GGA-PBEsol predicts that Sr₆Ir₃ZnCd₂ (Cm) has an average distance from Zn to its 3 nearest neighbors of 2.477 Å and an average distance from Cd to its 3 nearest neighbors of 2.662 Å.